- rhombohedral CrS2 (chromium disulfide) in R3m, no. 160: rev-vdW-DF2 computed minimum direct band gap 0.956 eV